Calculated properties

CSb7 in Fmmm
functional: r2SCAN+rVV10
computed bandgap energy: 0.00 eV